Calculated properties

Pd₂BaAs₂ in P4/mmm, No. 123; r2SCAN; shear modulus of elasticity: 29 GPa; elastic modulus (E): 76 GPa
BePr₂Sb₄ in P4̄m2, No. 115; r2SCAN+rVV10; minimum swap energy ΔE_swap over pairs of unlike atoms: 2.70 eV
Nb₂Ba₂TeO₁₀ in Pbca, No. 61; HSE06; calculated band-gap energy: 4.98 eV
Ga₇Ag₈BO₁₆ in C2/m, No. 12; r2SCANh; calculated band-gap energy: 1.81 eV
Ti₁₅CuS₃₂ in Cm, No. 8; r2SCAN; formation energy per atom: -1.36 eV atom⁻¹
ZnNi₆Sb in P6̄m2, No. 187; r2SCAN; density ρ: 9.49 g/cm^3; ΔE vs. competing phases: 24 meV/atom; crystal binding energy relative to isolated atoms: 4.10 eV atom⁻¹; Fermi-level density of states: 0.63 per eV per atom
Ba₂GeSb₂(1 1 1̄) in P2₁/c, No. 14; r2SCAN+rVV10; surface energy γ: 0.56 J m-2
In₃Ag₄K₂(3 1 0) in C2/m, No. 12; r2SCAN; surface energy γ: 0.39 J m-2
VMg₆O₈ in Fm3̄m, No. 225; r2SCANh; calculated lowest direct bandgap: 2.10 eV; density ρ: 3.67 g/cm^3; ΔE vs. competing phases: 27 meV/atom
SnCa₂O₄ in Fd3̄m, No. 227; HSE06; electron complexity factor (HSE06): 1; smallest principal electron effective mass (HSE06): 0.38 m_0; HSE06 conduction-band effective mass in the heavy-mass direction: 0.38 m_0; minimum vertical separation between the two lowest conduction bands near the CBM (HSE06): 2.52 eV; assured electron complexity factor (HSE06): 1; assured HSE06 electron DOS effective mass: 0.37 m_0
In₅Cu₂Ba(1 0 3) in Immm, No. 71; r2SCAN (remark: on (103), C next to Cu, O to Ba and In); dissociative chemisorption energy of CO₂ with fragments on neighbouring sites at the r²SCAN level: -0.38 eV
Ni16InTi7O32 in P-43m; HSE06; calculated band-gap energy: 0.00 eV